Compound; Symmetry; Case; Theory; Result
intermetallic Cr₂Ni₂AgAu₃; Fmmm, no. 69; same cell size and shape as Cr₂Pd₂AgAu₃; rVV10; calculated electronic band gap 0.0 eV
Ag₂HgGeSe₂Te₂; P1, no. 1; -; PBEsol; formation energy per atom -0.1 eV per atom